DFT results

Crystal  Case  Functional  Remark  Distance between the Cu-O neighbours that the load stretches most (at the highest stress) [Å]  Largest empty-sphere radius at the maximum stress, measured to nuclear centres [Å]  Largest in-plane relative displacement of adjacent atoms at the maximum stress [Å]
interstitial O at the Σ5 (310)[001] symmetric tilt grain boundary in fcc Cu  one O atom per 0.20 nm² of boundary, pulled along its normal at 0 K with the lateral lattice held, 40-site bicrystal 3.6 Å across at its narrowest with boundaries 12 Å apart, strain counted from the clean bicrystal's length  r²SCAN  a rearranged structure's, as it gave way in part first, so it may depend much on the loading steps  3.60  2.7  1.0